Computed values

[optB88-vdW//r2SCAN+rVV10] clean ruthenium (0001) surface, reaction tBuCOOH → C5H9O2* + H* (by C-H scission; tBuCOOH = pivalic acid), 1.01 nm² cell (remark: r2SCAN+rVV10 missed its lab check on barriers): reaction barrier from the adsorbed state = 1.05 eV, saddle-point energy relative to the isolated reactants = -0.07 eV
[RPBE//rev-vdW-DF2] Rh(PF3) adsorbate on Rh(211) (remark: the same calculation in rev-vdW-DF2 missed its lab check; some starts fell apart, so it may be short-lived): formation energy relative to Rh(s), HF(g), PH3(g) and H2(g) = -1.95 eV
[a collision-limit estimate on ωB97M-V//PBE0-D3(BJ)] gas-phase reaction CuCp(PMe3) → CuCp + PMe3 (remark: not checked against measurements; unsure, as CCSD(T) disagrees): log₁₀ of the upper-bound high-pressure-limit rate coefficient in s⁻¹ at 200 °C = -4.0, log₁₀ of the upper-bound high-pressure-limit rate coefficient in s⁻¹ at 300 °C = 0.0, log₁₀ of the upper-bound high-pressure-limit rate coefficient in s⁻¹ at 400 °C = 2.8
[LAK on r2SCAN geometries] Ga-Zn-O in the amorphous phase (Ga:Zn at. ratio 5:1), O atom (bonded to 3 Ga; 2.83 Å from the defect) at an O vacancy holding one H (charge +1; as H on metal; the missing O was bonded to 3 Ga; nearest metals Ga at 1.7 Å, Ga at 1.8 Å, Ga at 2.2 Å, Ga at 3.5 Å and Ga at 3.5 Å) (remark: such values missed their lab check; a learned potential made the glass): oxygen-17 quadrupolar coupling C_Q = 5.82 MHz